RbLa2InO5 (Pnma), ion: O, by: vacancy, directions: 3 by r2SCAN (on a learned potential's structures, which DFT didn't relax again where its forces were small, with any size correction from that potential's own relaxations) → 3D O vacancy migration barrier 1.26 eV
Ba3Cu3Sc3InO12 (I222) by r2SCAN+U (on a learned potential's structures, which DFT didn't relax again where its forces were small, with any size correction from that potential's own relaxations) (remark: here with no correction for the supercell's size) → 3D O vacancy migration barrier 1.05 eV
pyrochlore La2Hf2O7 (Fd-3m), ion: O, by: vacancy, directions: 3 by r2SCAN (on a learned potential's structures, which DFT didn't relax again where its forces were small, with any size correction from that potential's own relaxations) → 3D O vacancy migration barrier 0.71 eV
rhombohedral LaCoO3, ion: O, by: vacancy, directions: 3 by r2SCAN+U (on a learned potential's structures, which DFT didn't relax again where its forces were small, with any size correction from that potential's own relaxations) (remark: here with no correction for the supercell's size) → 3D O vacancy migration barrier 0.12 eV
rhombohedral BiFeO3, ion: O, by: vacancy, directions: 3 by r2SCAN+U (on a learned potential's structures, which DFT didn't relax again where its forces were small, with any size correction from that potential's own relaxations) (remark: here with no correction for the supercell's size) → 3D O vacancy migration barrier 0.35 eV